Compound	Symmetry	Case	Functional	Atomic magnetic moment of manganese [μ_B]	Atomic magnetic moment of nitrogen [μ_B]
Cu	No. 225	substitutional-interstitial Mn-N pair (Mn on the Cu site), 108-site supercell, pair separation 1.85 Å, 4 common host neighbors, N coordinated by 5 Cu	r2SCAN meta-GGA	3.52	0.08